When Co$_{3}$Bi [P$\bar{3}$] is calculated with r2SCAN+rVV10, the E$_{form}$ is 0.07 eV atom⁻¹.
When V$_{2}$GeAs [P2$_{1}$/m] is calculated with r²SCAN, the E$_{form}$ is -0.40 eV atom⁻¹.
We ran r2SCAN+rVV10 on Sb2SiSe7 [P1] and found that its ρ$_{calc}$ is 4.75 g/cc, its energy relative to competing phases is 30 meV atom⁻¹ and its crystal binding energy relative to isolated atoms is 3.20 eV atom⁻¹.
We ran r²SCAN on GeIr$_{2}$O$_{5}$ [Pmc2$_{1}$] and found that its net magnetic moment μ is 0.00 Bohr magnetons per atom.
We ran r²SCAN on HfMn$_{3}$Co$_{3}$Ni [R$\bar{3}$m] and found that its max. atomic moment is 3.49 μB, its magnetic polarization J is 1.60 T, its absolute value of the spin polarization at E$_{F}$ is 63 % and its E(lowest non-FM order) − E(FM) is 125 meV per magnetic atom.
When antiperovskite La$_{3}$AlN [Pm$\bar{3}$m] is calculated with SCAN, the net magnetic moment μ is 0.00 Bohr magnetons per atom.
We ran r2SCAN+rVV10 on Mg$_{2}$Fe$_{2}$Se$_{5}$ [C2/m] and found that its E$_{form}$ is -0.55 eV atom⁻¹.
When PtO(OH)$_{2}$ [P2$_{1}$2$_{1}$2$_{1}$] is calculated with r²SCAN, the E$_{form}$ is -0.70 eV atom⁻¹.
When YBiCo2Se5 [P21/m] is calculated with r2SCAN+rVV10, the E$_{form}$ is -0.78 eV atom⁻¹.
We ran r2SCAN+U on VO [Cmcm] and found that its E$_{form}$ is -2.09 eV atom⁻¹. Measurements on VO (face-centred cubic, Fm-3m) find a formation enthalpy of -431.8 kJ/mol, or -2.238 eV/atom (298 K).
We ran r2SCAN+rVV10 on Ge2MoO7 [I212121] and found that its net magnetic moment μ is 0.00 Bohr magnetons per atom.
We ran r²SCAN on Ti$_{6}$Ni$_{5}$Ga [P$\bar{1}$] and found that its modulus of rigidity is 47.8 GPa and its Young's modulus E is 130 GPa.
When the (010) surface of Cs3AgI2 [Cmcm] is calculated with r²SCAN, the workfunction is 1.83 eV.
When Cu$_{2}$Co$_{3}$O$_{5}$ [Pc] is calculated with r2SCAN+U, the modulus of rigidity is 63 GPa and the Young's modulus E is 169 GPa.
When BaPd$_{2}$Al$_{2}$ [I4/mmm] is calculated with r²SCAN, the incompressibility is 50 GPa.
We ran r²SCAN on ScGeO2(BO3) [P-1] and found that its ρ$_{calc}$ is 3.74 g/cc, its energy relative to competing phases is 78 meV atom⁻¹ and its crystal binding energy relative to isolated atoms is 6.19 eV atom⁻¹.